Compound	System	Method	Remark	Apparent activation energy relative to the separated reactants [eV]	Reaction barrier from the adsorbed state [eV]	Change in transition-state energy due to the inhibitor (inhibited − uninhibited, most favorable site on each) [eV]
amorphous Al<sub>2</sub>O<sub>3</sub> with 7.2 OH per 100 Å² of surface	reaction Ru(tmm)(CO)3 → Ru(tmm)(CO)2* + CO (Ru(tmm)(CO)3 = tricarbonyl(trimethylenemethane)ruthenium) at a full inhibitor layer of aniline (bound by aniline + OH* → C6H6N* + H2O; 4.5 per nm²), 1.11 nm² cell	optB88-vdW//r2SCAN+rVV10	not checked against measurements; a surface atom is drawn up, over an unknown barrier; from a constrained structure, not a true saddle; one patch of a glass that a learned potential made; the slab has a lower form	5.80	6.42	5.23